When the aqueous-phase reaction Si(CH2NH2)(OH)2-OSiH3 + F⁻ breaking the Si-O bond (cluster model of a low-k film or silane monolayer) (3 additional explicit water molecules, 1 M etchant, associative mechanism) is calculated with B3LYP-D4/C-PCM (remark: this method missed its lab check), the G(top) − G(bottom) at 25 °C for the two points that set the ωB97M-V barrier is 66.8 kJ/mol. We ran B3LYP-D4/C-PCM on the aqueous scission of the titanium–oxygen bond in TiF3-OTi(OH)3 (a molecular model for TiO2) by HF in the presence of H3O⁺ (pathway with the new ligand coordinating to the metal first, 3 additional explicit waters, preformed etchant complex at 1 mol/L) (remark: this method missed its lab check; the metal has fewer neighbors than in many solids, so may react far more easily than its film; the metal may hold too few waters; ωB97M-V's barriers on metals are below measured ones; forms with a further bridge, which can be much lower, were left out) and found that its G(top) − G(bottom) at 25 °C for the two points that set the ωB97M-V barrier is 42.2 kJ/mol. When the wet-etch step in which H2O2 cleaves the In-N bond of In(OH)F(H2O)-NHIn(OH)2(H2O), a cluster representing InN, in water without breaking its own O-O bond (1 M etchant, 3 more waters treated explicitly, bond from the metal to the incoming group forms first) is calculated with B3LYP-D4/C-PCM (remark: this method missed its lab check; the metal has fewer neighbors than in many solids, so may react far more easily than its film; the metal may hold too few waters; ωB97M-V's barriers on metals are below measured ones; forms with a further bridge, which can be much lower, were left out), the G(top) − G(bottom) at 25 °C for the two points that set the ωB97M-V barrier is 63.4 kJ/mol. We ran B3LYP-D4/C-PCM on the oxidative attack of H2O2 on the Si–Si bond of SiH2(SiH3)–SiH3 (a cluster representing silicon) in water (with 4 extra water molecules treated explicitly, 1 mol L⁻¹ etchant, oxidation via a multistep mechanism) (remark: this method missed its lab check) and found that its G(top) − G(bottom) at 25 °C for the two points that set the ωB97M-V barrier is 119.4 kJ/mol. We ran B3LYP-D4/C-PCM on hydrolysis of Al(OH)2(H2O)–NHAl(OH)2(H2O) (a cluster mimicking AlN) at the Al–N bond promoted by NH3(aq) (reactants plus 3 explicit H2O, etchant conc. 1 M, hydrolysis route) (remark: this method missed its lab check; the metal has fewer neighbors than in many solids, so may react far more easily than its film; the metal may hold too few waters; ωB97M-V's barriers on metals are below measured ones; forms with a further bridge, which can be much lower, were left out) and found that its G(top) − G(bottom) at 25 °C for the two points that set the ωB97M-V barrier is 54.6 kJ/mol. We ran B3LYP-D4/C-PCM on Si-Si scission by F⁻(aq) (Si model cluster: SiH(SiH3)2-SiH3) (6 extra explicit H2O, [etchant] = 1 M, direct route, no adduct) (remark: this method missed its lab check) and found that its G(top) − G(bottom) at 25 °C for the two points that set the ωB97M-V barrier is 128.3 kJ/mol. When the aqueous cleavage of the Si-N bond of Si(CH3)(NH2)2-NHSiH3 (a cluster model of SiCN) by HO2⁻ (keeping its O-O bond) (3 further explicit waters, etchant at 1 mol/L, associative path) is calculated with B3LYP-D4/C-PCM (remark: this method missed its lab check; ωB97M-V's Si-N barriers are far below those from measured etch rates), the G(top) − G(bottom) at 25 °C for the two points that set the ωB97M-V barrier is 78.1 kJ/mol. We ran B3LYP-D4/C-PCM on the aqueous cleavage of the B-O bond of B(OH)2-OSi(OH)3 (a cluster model of borosilicate glass) by water (2 further explicit waters, in pure water, associative path) (remark: this method missed its lab check) and found that its G(top) − G(bottom) at 25 °C for the two points that set the ωB97M-V barrier is 67.7 kJ/mol. When OH⁻-mediated Nb–O bond scission in the Nb2O5 model cluster NbO(OH)2-ONbO(OH)2 in water (reactants plus 3 explicit H2O, etchant conc. 1 M, hydrolysis route) is calculated with B3LYP-D4/C-PCM (remark: this method missed its lab check; rough, as its top isn't a saddle; the metal has fewer neighbors than in many solids, so may react far more easily than its film; the metal may hold too few waters; ωB97M-V's barriers on metals are below measured ones; forms with a further bridge, which can be much lower, were left out), the G(top) − G(bottom) at 25 °C for the two points that set the ωB97M-V barrier is 31.3 kJ/mol. We ran B3LYP-D4/C-PCM on the aqueous cleavage of the Mo-O bond of MoO2(OH)-OMoO2OH (a cluster model of MoO3) by H3PO4 (no further explicit waters, etchant at 1 mol/L, a path on which the metal first binds the new group) (remark: this method missed its lab check; the metal has fewer neighbors than in many solids, so may react far more easily than its film; the metal may hold too few waters; ωB97M-V's barriers on metals are below measured ones; forms with a further bridge, which can be much lower, were left out) and found that its G(top) − G(bottom) at 25 °C for the two points that set the ωB97M-V barrier is 33.1 kJ/mol. When the aqueous cleavage of the Si-Sb bond of SiF3-SbH2 (a cluster model of antimony-doped silicon) by F⁻ (3 further explicit waters, etchant at 1 mol/L, associative path) is calculated with B3LYP-D4/C-PCM (remark: this method missed its lab check; rough, as its top isn't a saddle), the G(top) − G(bottom) at 25 °C for the two points that set the ωB97M-V barrier is 36.0 kJ/mol. We ran B3LYP-D4/C-PCM on the aqueous cleavage of the Si-N bond of SiCl(OH)2-NHSiH3 (a cluster model of nitride with leftover Cl) by HF with H3PO4 (associative mechanism, 3 additional explicit waters, preformed etchant complex at 1 mol/L) (remark: this method missed its lab check; ωB97M-V's Si-N barriers are far below those from measured etch rates) and found that its G(top) − G(bottom) at 25 °C for the two points that set the ωB97M-V barrier is 47.0 kJ/mol.